Calculated properties

ωB97M-V//ωB97X-D3(BJ) predicts that the gas-phase ion-pair formation e⁻ + GaMe2(OH) → GaMe2⁺ + OH⁻ + e⁻ (remark: not checked against measurements) has a thermochemical threshold E_th(0 K) of 8.83 eV.